2H-SiC, +4.5% shear deformation between [1-100] and [11-20]
functional: r2SCAN meta-GGA
lowest optical phonon at the zone centre (negative if imaginary): 267.4 cm⁻¹
mean electronic relative permittivity: 6.609
long-wavelength refractive index (mean over directions): 2.571
lab value: unstrained SiC (2H, P63mc): electronic permittivity 6.51 (in the basal plane), refractive index 2.6686 (at 500 nm)

cubic Ba2Rh [No. 225]
functional: optPBE-vdW
lowest optical phonon at the zone centre (negative if imaginary): 79.82 cm⁻¹

cubic MgY3N [No. 221], (001)-plane biaxial strain: +3%
functional: r2SCAN meta-GGA
lowest optical phonon at the zone centre (negative if imaginary): 114.6 cm⁻¹

orthorhombic Cd4Bi6O13 [No. 38], in the unit cell of Ca4Bi6O13
functional: r2SCAN meta-GGA
lowest optical phonon at the zone centre (negative if imaginary): 41.01 cm⁻¹
mean electronic relative permittivity: 5.536
long-wavelength refractive index (mean over directions): 2.353

Y2Sc2AlN5 [R3m], +2% uniaxial strain along [1-100]
functional: DFT (PBEsol)
lowest optical phonon at the zone centre (negative if imaginary): 101.2 cm⁻¹

tetragonal MoZn2Al [No. 123]
functional: r2SCAN meta-GGA
lowest optical phonon at the zone centre (negative if imaginary): 169.4 cm⁻¹

tetragonal ordered CdS0.2Te0.8 [No. 82], +1.12% shear deformation between [001] and [110]
functional: HSE06 hybrid DFT
lowest optical phonon at the zone centre (negative if imaginary): 43.60 cm⁻¹

L10 VPt, +4.5% equibiaxial strain in (100), other strain components zero
functional: r2SCAN meta-GGA
lowest optical phonon at the zone centre (negative if imaginary): 122.5 cm⁻¹

NbRh2Zn [I4/mmm]
functional: DFT (PBEsol)
lowest optical phonon at the zone centre (negative if imaginary): 153.4 cm⁻¹

monoclinic Sn2Pt2S7Te [No. 8], +1.8% shear deformation between [001] and [010]
functional: DFT (PBEsol)
lowest optical phonon at the zone centre (negative if imaginary): 65.77 cm⁻¹

rhombohedral BaPb2I6 [No. 166]
functional: rVV10
lowest optical phonon at the zone centre (negative if imaginary): 15.74 cm⁻¹

tetragonal ordered Ba0.8Sr0.2Te [No. 139]
functional: rev-vdW-DF2
lowest optical phonon at the zone centre (negative if imaginary): 26.49 cm⁻¹

AgInTe2O8 [C2/m]
functional: DFT (PBEsol)
lowest optical phonon at the zone centre (negative if imaginary): 55.75 cm⁻¹

cubic V4SiS8 [No. 216]
functional: PET-OMat-S (machine-learned potential)
lowest optical phonon at the zone centre (negative if imaginary): 94.41 cm⁻¹

B20 PtAl [No. 198], +2.25% shear deformation between [110] and [001]
functional: r2SCAN meta-GGA
lowest optical phonon at the zone centre (negative if imaginary): 97.88 cm⁻¹

rhombohedral Ga5N2P3 [No. 160]
functional: r2SCAN meta-GGA
lowest optical phonon at the zone centre (negative if imaginary): 62.29 cm⁻¹